Computed values

HfZrSe3Te [Pm], neutral Te vacancy (next to 2 Hf and 1 Zr), 24-atom cell, from the pure elements | r2SCAN+rVV10 (remark: doubtful: it includes the strain energy of another functional's geometry) | formation energy 3.06 eV